Computed values

low-density a-InGaZnO4 model with ρ = 4.75 g·cm⁻³, O atom (bonded to 1 In, 1 Ga and 1 Zn; 2.69 Å from the defect) at interstitial H (charge +1; as a hydroxyl; nearest metals In at 2.5 Å, In at 2.6 Å, In at 2.7 Å, Zn at 2.9 Å and Ga at 3.2 Å) / LAK on r2SCAN geometries (remark: such values missed their lab check; a learned potential made the glass) / ¹⁷O quadrupolar coupling constant C_Q 5.15 MHz